Simulation summary

Task: estimate the HSE06 result for orthorhombic KCo4S4 (space group Cmmm).
Answer: E_g (HSE06) 0.94 eV